Simulation summary

Compound; Space group; System; Functional; Q_Bader(Co), lowest-energy state [e]; Co magnetic moment in the lowest-energy configuration [μB]; Defect relaxation volume in the ground state [Å3]; d_min(Co-Si) in the lowest-energy configuration [Å]; d_min(Co-Rh) in the lowest-energy configuration [Å]
RhSi; Pnma; Co migration by the vacancy mechanism, on Rh's site, paired with a vacancy of Rh, axes b < a < c; r2SCAN meta-GGA; -0.04; 1.25; -7.6; 2.36; 2.80